Calculated properties

With DFT (r2SCAN), we obtain for SrAg2In2 [I4/mmm] a V_zz(In) of -4.92 ×10²¹ V/m², an asymmetry parameter of the electric field gradient at In of 0.00, an absolute value of the nuclear quadrupole coupling constant of indium of 91.8 MHz and a maximum indium nuclear quadrupole resonance (NQR) frequency of 15.3 MHz.

With DFT (r2SCAN), we obtain for ZrPt6Ga [P4/mmm] a V_zz(Zr) of 0.35 ×10²¹ V/m², an asymmetry parameter of the electric field gradient at Zr of 0.00, an absolute value of the nuclear quadrupole coupling constant of zirconium of 1.50 MHz, a maximum zirconium nuclear quadrupole resonance (NQR) frequency of 0.451 MHz and a V_zz(Ga) of 0.04 ×10²¹ V/m².

With DFT (r2SCAN), we obtain for MgIr3Al2 [P4/mmm] a V_zz(Mg) of 0.26 ×10²¹ V/m², an asymmetry parameter of the electric field gradient at Mg of 0.00, an absolute value of the nuclear quadrupole coupling constant of magnesium of 1.26 MHz, a maximum magnesium nuclear quadrupole resonance (NQR) frequency of 0.377 MHz, a V_zz(Al) of -0.15 ×10²¹ V/m² and an asymmetry parameter of the electric field gradient at Al of 0.00.

With r2SCAN+U, we obtain for CsCeI4 [C2/c] a V_zz(Cs) of 4.31 ×10²¹ V/m², an asymmetry parameter of the electric field gradient at Cs of 0.57, an absolute value of the nuclear quadrupole coupling constant of cesium of 0.357 MHz and a maximum cesium nuclear quadrupole resonance (NQR) frequency of 0.074 MHz.

Calculations on Fe6Ga2Al [C2/m] with DFT (r2SCAN) yield a V_zz(Ga) of -2.20 ×10²¹ V/m², an asymmetry parameter of the electric field gradient at Ga of 0.22, an absolute value of the nuclear quadrupole coupling constant of gallium of 9.08 MHz, a maximum gallium nuclear quadrupole resonance (NQR) frequency of 4.58 MHz, a V_zz(Al) of -2.05 ×10²¹ V/m² and an asymmetry parameter of the electric field gradient at Al of 0.23.

With DFT (r2SCAN), we obtain for PdIn4Ga [I41/amd] a V_zz(In) of -6.00 ×10²¹ V/m², an asymmetry parameter of the electric field gradient at In of 0.80, an absolute value of the nuclear quadrupole coupling constant of indium of 112 MHz, a maximum indium nuclear quadrupole resonance (NQR) frequency of 17.7 MHz, a V_zz(Ga) of 0.47 ×10²¹ V/m² and an asymmetry parameter of the electric field gradient at Ga of 0.00.

Calculations on BiTeAt [P3m1] with r2SCAN+rVV10 yield a V_zz(Bi) of 3.77 ×10²¹ V/m², an asymmetry parameter of the electric field gradient at Bi of 0.00, an absolute value of the nuclear quadrupole coupling constant of bismuth of 38.5 MHz, a maximum bismuth nuclear quadrupole resonance (NQR) frequency of 6.42 MHz, a V_zz(Te) of -6.73 ×10²¹ V/m² and an asymmetry parameter of the electric field gradient at Te of 0.00.

With DFT (r2SCAN), we obtain for Y8Ge5S [I-4] a V_zz(S) of 3.29 ×10²¹ V/m², an asymmetry parameter of the electric field gradient at S of 0.00, an absolute value of the nuclear quadrupole coupling constant of sulfur of 5.53 MHz and a maximum sulfur nuclear quadrupole resonance (NQR) frequency of 2.76 MHz.

With DFT (r2SCAN), we obtain for Ca2Au3Ge [Pmm2] a V_zz(Ge) of 12.4 ×10²¹ V/m², an asymmetry parameter of the electric field gradient at Ge of 0.26, an absolute value of the nuclear quadrupole coupling constant of germanium of 58.6 MHz and a maximum germanium nuclear quadrupole resonance (NQR) frequency of 9.70 MHz.

Calculations on Ca2Au5Zn4 [Immm] with DFT (r2SCAN) yield a V_zz(Ca) of 1.26 ×10²¹ V/m², an asymmetry parameter of the electric field gradient at Ca of 0.42, an absolute value of the nuclear quadrupole coupling constant of calcium of 1.24 MHz, a maximum calcium nuclear quadrupole resonance (NQR) frequency of 0.261 MHz, a V_zz(Zn) of -5.15 ×10²¹ V/m² and an asymmetry parameter of the electric field gradient at Zn of 0.18.

Calculations on Y2Ir5InGa2 [P4/mbm] with DFT (r2SCAN) yield a V_zz(Ga) of -4.41 ×10²¹ V/m², an asymmetry parameter of the electric field gradient at Ga of 0.25, an absolute value of the nuclear quadrupole coupling constant of gallium of 18.3 MHz and a maximum gallium nuclear quadrupole resonance (NQR) frequency of 9.22 MHz.

Calculations on Ca2Mg6Ge3 [P-62m] with DFT (r2SCAN) yield a V_zz(Ca) of -0.32 ×10²¹ V/m², an asymmetry parameter of the electric field gradient at Ca of 0.00, an absolute value of the nuclear quadrupole coupling constant of calcium of 0.315 MHz, a maximum calcium nuclear quadrupole resonance (NQR) frequency of 0.067 MHz, a V_zz(Ge) of 4.51 ×10²¹ V/m² and an asymmetry parameter of the electric field gradient at Ge of 0.58.

With DFT (r2SCAN), we obtain for Ba2SrRhO6 [C2/m] a V_zz(Ba) of -3.93 ×10²¹ V/m², an asymmetry parameter of the electric field gradient at Ba of 0.90, an absolute value of the nuclear quadrupole coupling constant of barium of 22.4 MHz, a maximum barium nuclear quadrupole resonance (NQR) frequency of 12.6 MHz, a V_zz(Sr) of -2.01 ×10²¹ V/m² and an asymmetry parameter of the electric field gradient at Sr of 0.57.

With DFT (r2SCAN), we obtain for BiP5O14 [Pnma] a V_zz(Bi) of 14.0 ×10²¹ V/m², an asymmetry parameter of the electric field gradient at Bi of 0.15, an absolute value of the nuclear quadrupole coupling constant of bismuth of 143 MHz and a maximum bismuth nuclear quadrupole resonance (NQR) frequency of 23.8 MHz.

With DFT (r2SCAN), we obtain for Nb2Fe5AlB2 [P4/mbm] a V_zz(Nb) of -3.92 ×10²¹ V/m², an asymmetry parameter of the electric field gradient at Nb of 0.50, an absolute value of the nuclear quadrupole coupling constant of niobium of 30.3 MHz, a maximum niobium nuclear quadrupole resonance (NQR) frequency of 4.95 MHz, a V_zz(Al) of 0.44 ×10²¹ V/m² and an asymmetry parameter of the electric field gradient at Al of 0.00.

Calculations on Au7Al2Sn2 [P-1] with DFT (r2SCAN) yield a V_zz(Al) of 1.90 ×10²¹ V/m², an asymmetry parameter of the electric field gradient at Al of 0.31, an absolute value of the nuclear quadrupole coupling constant of aluminum of 6.75 MHz, a maximum aluminum nuclear quadrupole resonance (NQR) frequency of 1.99 MHz, a V_zz(Sn) of 6.17 ×10²¹ V/m² and an asymmetry parameter of the electric field gradient at Sn of 0.86.

With DFT (r2SCAN), we obtain for Ca2Si8PoO20 [I422] a V_zz(Ca) of -5.48 ×10²¹ V/m², an asymmetry parameter of the electric field gradient at Ca of 0.70, an absolute value of the nuclear quadrupole coupling constant of calcium of 5.41 MHz, a maximum calcium nuclear quadrupole resonance (NQR) frequency of 1.10 MHz, a V_zz(Si) of -3.02 ×10²¹ V/m² and an asymmetry parameter of the electric field gradient at Si of 0.51.

Calculations on ScCo2Sn2 [Pmmn] with DFT (r2SCAN) yield a V_zz(Sc) of 2.37 ×10²¹ V/m², an asymmetry parameter of the electric field gradient at Sc of 0.66, an absolute value of the nuclear quadrupole coupling constant of scandium of 12.6 MHz and a maximum scandium nuclear quadrupole resonance (NQR) frequency of 2.58 MHz.

Calculations on Ta2SiTe4 [P21/c] with r2SCAN+rVV10 yield a V_zz(Si) of -7.51 ×10²¹ V/m² and an asymmetry parameter of the electric field gradient at Si of 0.59.

Calculations on TlMgVCl6 [C2/c] with r2SCAN+U+rVV10 yield a V_zz(V) of 6.81 ×10²¹ V/m², an asymmetry parameter of the electric field gradient at V of 0.73, an absolute value of the nuclear quadrupole coupling constant of vanadium of 8.56 MHz and a maximum vanadium nuclear quadrupole resonance (NQR) frequency of 1.73 MHz.

With DFT (r2SCAN), we obtain for LaHfTaO6 [P-31c] a V_zz(O) of 0.86 ×10²¹ V/m², an asymmetry parameter of the electric field gradient at O of 0.46, an absolute value of the nuclear quadrupole coupling constant of oxygen of 0.533 MHz and a maximum oxygen nuclear quadrupole resonance (NQR) frequency of 0.154 MHz.

With r2SCAN+rVV10, we obtain for Sr2CdBiSb [Cmc21] a V_zz(Sb) of 17.7 ×10²¹ V/m², an asymmetry parameter of the electric field gradient at Sb of 0.79, an absolute value of the nuclear quadrupole coupling constant of antimony of 232 MHz and a maximum antimony nuclear quadrupole resonance (NQR) frequency of 63.5 MHz.

Calculations on Na2CuP [Cmcm] with DFT (r2SCAN) yield a V_zz(Na) of -0.54 ×10²¹ V/m², an asymmetry parameter of the electric field gradient at Na of 0.12, an absolute value of the nuclear quadrupole coupling constant of sodium of 1.35 MHz, a maximum sodium nuclear quadrupole resonance (NQR) frequency of 0.677 MHz, a V_zz(Cu) of -9.79 ×10²¹ V/m² and an asymmetry parameter of the electric field gradient at Cu of 0.23.

Calculations on Zr6CoZn2 [P-62m] with DFT (r2SCAN) yield a V_zz(Co) of 8.14 ×10²¹ V/m², an asymmetry parameter of the electric field gradient at Co of 0.00, an absolute value of the nuclear quadrupole coupling constant of cobalt of 82.7 MHz, a maximum cobalt nuclear quadrupole resonance (NQR) frequency of 17.7 MHz, a V_zz(Zn) of 6.46 ×10²¹ V/m² and an asymmetry parameter of the electric field gradient at Zn of 0.00.

Calculations on CuZn2F6 [Pnnm] with r2SCAN+U yield a V_zz(Cu) of 28.0 ×10²¹ V/m², an asymmetry parameter of the electric field gradient at Cu of 0.06, an absolute value of the nuclear quadrupole coupling constant of copper of 149 MHz, a maximum copper nuclear quadrupole resonance (NQR) frequency of 74.6 MHz, a V_zz(Zn) of -1.18 ×10²¹ V/m² and an asymmetry parameter of the electric field gradient at Zn of 0.42.

With DFT (r2SCAN), we obtain for Y2Co3Si5 [Ibam] a V_zz(Y) of 1.77 ×10²¹ V/m² and an asymmetry parameter of the electric field gradient at Y of 0.08.

Calculations on InGa2Sn [Cmcm] with DFT (r2SCAN) yield a V_zz(In) of -3.46 ×10²¹ V/m², an asymmetry parameter of the electric field gradient at In of 0.54, an absolute value of the nuclear quadrupole coupling constant of indium of 64.6 MHz, a maximum indium nuclear quadrupole resonance (NQR) frequency of 10.5 MHz, a V_zz(Ga) of -2.37 ×10²¹ V/m² and an asymmetry parameter of the electric field gradient at Ga of 0.34.

With DFT (r2SCAN), we obtain for BaHgIn3 [I4mm] a V_zz(Ba) of 4.01 ×10²¹ V/m², an asymmetry parameter of the electric field gradient at Ba of 0.00, an absolute value of the nuclear quadrupole coupling constant of barium of 22.9 MHz and a maximum barium nuclear quadrupole resonance (NQR) frequency of 11.4 MHz.

With DFT (r2SCAN), we obtain for Ti2Ta [P-1] a V_zz(Ta) of 7.78 ×10²¹ V/m², an asymmetry parameter of the electric field gradient at Ta of 0.75, an absolute value of the nuclear quadrupole coupling constant of tantalum of 596 MHz and a maximum tantalum nuclear quadrupole resonance (NQR) frequency of 120 MHz.

Calculations on Sr10Bi3Sb3 [P-62m] with r2SCAN+rVV10 yield a V_zz(Bi) of 13.4 ×10²¹ V/m², an asymmetry parameter of the electric field gradient at Bi of 0.68, an absolute value of the nuclear quadrupole coupling constant of bismuth of 137 MHz, a maximum bismuth nuclear quadrupole resonance (NQR) frequency of 22.0 MHz, a V_zz(Sb) of 5.28 ×10²¹ V/m² and an asymmetry parameter of the electric field gradient at Sb of 0.82.

With r2SCAN+U, we obtain for MnHf4(PO4)6 [R-3] a V_zz(Mn) of -3.59 ×10²¹ V/m², an asymmetry parameter of the electric field gradient at Mn of 0.00, an absolute value of the nuclear quadrupole coupling constant of manganese of 28.6 MHz, a maximum manganese nuclear quadrupole resonance (NQR) frequency of 8.59 MHz, a V_zz(P) of -1.59 ×10²¹ V/m² and an asymmetry parameter of the electric field gradient at P of 0.52.

Calculations on Ag6MgF12 [R-3] with DFT (r2SCAN) yield a V_zz(Ag) of -9.84 ×10²¹ V/m², an asymmetry parameter of the electric field gradient at Ag of 0.71, a V_zz(Mg) of 0.47 ×10²¹ V/m², an asymmetry parameter of the electric field gradient at Mg of 0.00, an absolute value of the nuclear quadrupole coupling constant of magnesium of 2.24 MHz and a maximum magnesium nuclear quadrupole resonance (NQR) frequency of 0.672 MHz.